CdTaN2 (I41/amd, No. 141) by PET-MAD-S 1.6 (machine-learned potential) (remark: without LO-TO splitting) → ω_max(Γ) 575 cm^-1
Ba2Au (R-3m) by HSEsol → calculated bandgap energy 0.00 eV
RbH2I (Pmmn), on the lattice of CsH2I by DFT (PBEsol) → lowest zone-center optical phonon frequency (negative if imaginary) -118.5 cm^-1, mean clamped-ion dielectric constant 2.707, directionally averaged long-wavelength refractive index 1.645
Sr2TaNO3 (Cmcm) by LMBJ (remark: doubtful) → conduction-band effective mass 0.40 m_e